DFT results

Compound; System; Functional; Remark; Result
gaseous TaCl4(OEt); name: tetrachloro(ethoxo)tantalum; ωB97X-D3(BJ); -; "Ta partial atomic charge (Hirshfeld) 0.67 e; lowest Hirshfeld (stockholder) charge at any one chlorine centre -0.20 e; highest q_Hirshfeld among the Cl atoms -0.14 e; Hirshfeld group charge q(OEt) -0.01 e"
gaseous Ta(tBu)F4⁻; doublet, anion of: (tert-butyl)tetrafluorotantalum; ωB97X-D3(BJ); -; "Ta partial atomic charge (Hirshfeld) 0.59 e; net Hirshfeld charge on the tert-butyl fragment -0.34 e; Hirshfeld atomic charge of each F -0.32 e; unpaired spin population on tantalum from Hirshfeld analysis 0.80; Hirshfeld spin population on the tert-butyl ligand 0.08; Hirshfeld atomic spin population of each F 0.02"
gaseous TaCl4(NEt2); name: tetrachloro(diethylamido)tantalum; ωB97X-D3(BJ); -; "Ta partial atomic charge (Hirshfeld) 0.63 e; lowest Hirshfeld (stockholder) charge at any one chlorine centre -0.19 e; highest q_Hirshfeld among the Cl atoms -0.17 e; q_Hirshfeld(NEt2) 0.09 e"
gaseous TaF5(SMe2); name: (dimethyl sulfide)pentafluorotantalum; ωB97X-D3(BJ); -; "Ta partial atomic charge (Hirshfeld) 0.84 e; lowest Hirshfeld (stockholder) charge at any one fluorine centre -0.24 e; highest q_Hirshfeld among the F atoms -0.20 e; Hirshfeld charge on the dimethyl sulfide ligand 0.31 e"
gaseous TaCl5(CO)⁺; doublet, cation of: carbonylpentachlorotantalum; ωB97X-D3(BJ); -; "Ta partial atomic charge (Hirshfeld) 0.59 e; lowest Hirshfeld (stockholder) charge at any one chlorine centre 0.01 e; highest q_Hirshfeld among the Cl atoms 0.09 e; Hirshfeld charge of the carbonyl ligand 0.19 e; unpaired spin population on tantalum from Hirshfeld analysis 0.01; minimum Hirshfeld atomic spin population ρ_s(Cl) 0.00"
gaseous Ta(NEtMe)2⁺; triplet, rearranged, cation of: bis(ethylmethylamido)tantalum; ωB97X-D3(BJ); a ground state's spin is unsure; "Ta partial atomic charge (Hirshfeld) 0.58 e; unpaired spin population on tantalum from Hirshfeld analysis 1.80"
gaseous TaMe4⁺; singlet, cation of: tetramethyltantalum; ωB97X-D3(BJ); -; "Ta partial atomic charge (Hirshfeld) 0.92 e; Hirshfeld charge on each CH3 ligand 0.02 e"
gaseous TaCl4(OCH2CF3)⁺; doublet, rearranged, cation of: tetrachloro(2,2,2-trifluoroethoxo)tantalum; ωB97X-D3(BJ); -; "Ta partial atomic charge (Hirshfeld) 0.67 e; lowest Hirshfeld (stockholder) charge at any one chlorine centre -0.03 e; highest q_Hirshfeld among the Cl atoms 0.10 e; unpaired spin population on tantalum from Hirshfeld analysis 0.01; minimum Hirshfeld atomic spin population ρ_s(Cl) 0.00; maximum Hirshfeld net spin (α − β) at any one chlorine centre 0.51"
gaseous TaO(OMe); name: methoxooxotantalum; ωB97X-D3(BJ); -; "Ta partial atomic charge (Hirshfeld) 0.48 e; net Hirshfeld charge on the single-atom oxygen ligand of the central tantalum -0.40 e; Hirshfeld (stockholder) charge of coordinated methoxide -0.09 e"
gaseous TaF5(NMe3); name: pentafluoro(trimethylamine)tantalum; ωB97X-D3(BJ); -; "Ta partial atomic charge (Hirshfeld) 0.87 e; lowest Hirshfeld (stockholder) charge at any one fluorine centre -0.23 e; highest q_Hirshfeld among the F atoms -0.21 e; Hirshfeld charge on the trimethylamine ligand 0.28 e"
gaseous TaHF⁻; triplet, anion of: fluorohydridotantalum; ωB97X-D3(BJ); -; "Ta partial atomic charge (Hirshfeld) -0.42 e; H partial atomic charge (Hirshfeld) -0.26 e; F partial atomic charge (Hirshfeld) -0.32 e; unpaired spin population on tantalum from Hirshfeld analysis 1.99; unpaired spin population on hydrogen from Hirshfeld analysis 0.01; unpaired spin population on fluorine from Hirshfeld analysis 0.01"
gaseous TaCl2⁻; triplet, anion of: tantalum dichloride; ωB97X-D3(BJ); a ground state's spin is unsure; "Ta partial atomic charge (Hirshfeld) -0.34 e; Hirshfeld atomic charge of each Cl -0.33 e; unpaired spin population on tantalum from Hirshfeld analysis 1.98; Hirshfeld atomic spin population of each Cl 0.01"
gaseous Ta(NEt)Br3; name: tribromo(ethylimido)tantalum; ωB97X-D3(BJ); -; "Ta partial atomic charge (Hirshfeld) 0.55 e; Hirshfeld charge on the ethylimido ligand -0.17 e; Hirshfeld atomic charge of each Br -0.13 e"
gaseous TaCl2(OMe); name: dichloro(methoxo)tantalum; ωB97X-D3(BJ); -; "Ta partial atomic charge (Hirshfeld) 0.39 e; Hirshfeld atomic charge of each Cl -0.16 e; Hirshfeld (stockholder) charge of coordinated methoxide -0.06 e"
gaseous TaHF2; name: difluorohydridotantalum; ωB97X-D3(BJ); a ground state's spin is unsure; "Ta partial atomic charge (Hirshfeld) 0.61 e; H partial atomic charge (Hirshfeld) -0.14 e; Hirshfeld atomic charge of each F -0.23 e; unpaired spin population on tantalum from Hirshfeld analysis 1.93; unpaired spin population on hydrogen from Hirshfeld analysis 0.04; Hirshfeld atomic spin population of each F 0.02"
gaseous TaPhF4⁺; doublet, cation of: tetrafluoro(phenyl)tantalum; ωB97X-D3(BJ); -; "Ta partial atomic charge (Hirshfeld) 1.01 e; Hirshfeld charge on the phenyl ligand 0.71 e; lowest Hirshfeld (stockholder) charge at any one fluorine centre -0.20 e; highest q_Hirshfeld among the F atoms -0.16 e; unpaired spin population on tantalum from Hirshfeld analysis 0.00; Hirshfeld spin population on the phenyl ligand 1.01"
gaseous TaO2(OH)⁺; doublet, cation of: hydroxodioxotantalum; ωB97X-D3(BJ); -; "Ta partial atomic charge (Hirshfeld) 1.33 e; least positive Hirshfeld partial charge on a single terminal oxygen at the tantalum center -0.24 e; highest Hirshfeld charge on a terminal O atom bonded to the central Ta -0.09 e; Hirshfeld charge on the OH ligand 0.00 e; unpaired spin population on tantalum from Hirshfeld analysis -0.06; lowest net Hirshfeld spin on a single-atom oxygen ligand of the tantalum center 0.19"
gaseous TaOBr2⁻; singlet, anion of: dibromooxotantalum; ωB97X-D3(BJ); -; "Ta partial atomic charge (Hirshfeld) 0.09 e; O partial atomic charge (Hirshfeld) -0.47 e; Hirshfeld atomic charge of each Br -0.31 e"
gaseous TaF5(NHMe2)⁺; doublet, in loosely held pieces, cation of: (dimethylamine)pentafluorotantalum; ωB97X-D3(BJ); -; "Ta partial atomic charge (Hirshfeld) 1.08 e; lowest Hirshfeld (stockholder) charge at any one fluorine centre -0.23 e; highest q_Hirshfeld among the F atoms -0.18 e; unpaired spin population on tantalum from Hirshfeld analysis 0.00; Hirshfeld atomic spin population of each F 0.00"
gaseous Ta(CF3)Cl4⁺; doublet, cation of: tetrachloro(trifluoromethyl)tantalum; ωB97X-D3(BJ); -; "Ta partial atomic charge (Hirshfeld) 0.68 e; Hirshfeld charge q(CF₃) 0.15 e; Hirshfeld atomic charge of each Cl 0.04 e; unpaired spin population on tantalum from Hirshfeld analysis 0.08; Hirshfeld spin density on the CF3 group 0.81; Hirshfeld atomic spin population of each Cl 0.03"
gaseous TaCl5(NHMe2)⁻; doublet, anion of: pentachloro(dimethylamine)tantalum; ωB97X-D3(BJ); -; "Ta partial atomic charge (Hirshfeld) 0.40 e; lowest Hirshfeld (stockholder) charge at any one chlorine centre -0.33 e; highest q_Hirshfeld among the Cl atoms -0.24 e; Hirshfeld charge on the dimethylamine ligand 0.07 e; unpaired spin population on tantalum from Hirshfeld analysis 0.77; minimum Hirshfeld atomic spin population ρ_s(Cl) 0.00"
gaseous TaCl4Br⁺; doublet, cation of: bromotetrachlorotantalum; ωB97X-D3(BJ); -; "Ta partial atomic charge (Hirshfeld) 0.65 e; lowest Hirshfeld (stockholder) charge at any one chlorine centre 0.02 e; highest q_Hirshfeld among the Cl atoms 0.06 e; Br partial atomic charge (Hirshfeld) 0.20 e; unpaired spin population on tantalum from Hirshfeld analysis 0.01; minimum Hirshfeld atomic spin population ρ_s(Cl) 0.00"
gaseous TaOCl3⁺; doublet, cation of: trichlorooxotantalum; ωB97X-D3(BJ); -; "Ta partial atomic charge (Hirshfeld) 0.86 e; O partial atomic charge (Hirshfeld) -0.07 e; lowest Hirshfeld (stockholder) charge at any one chlorine centre 0.06 e; highest q_Hirshfeld among the Cl atoms 0.09 e; unpaired spin population on tantalum from Hirshfeld analysis 0.02; unpaired spin population on oxygen from Hirshfeld analysis 0.89"
gaseous TaCl3(OMe)⁺; singlet, cation of: trichloro(methoxo)tantalum; ωB97X-D3(BJ); -; "Ta partial atomic charge (Hirshfeld) 0.84 e; Hirshfeld atomic charge of each Cl 0.01 e; Hirshfeld (stockholder) charge of coordinated methoxide 0.12 e"